Computed values

AuCu3-type PuPd$_3$ [No. 221]
functional: DFT (r2SCAN)
calculated band-gap energy: 0.00 eV
experiment: band gap = 0 eV (AuCu3 type, a metal, no gap)